Simulation summary

Cr2OSBr2 (Pmmn), external pressure of 1 GPa by r²SCAN => largest atomic spin magnetic moment 2.747 Bohr magnetons
Pt4CuZn3 (I4/mmm) by rev-vdW-DF2 (remark: doubtful: it includes the strain energy of another functional's geometry) => ΔEf -0.5 eV/atom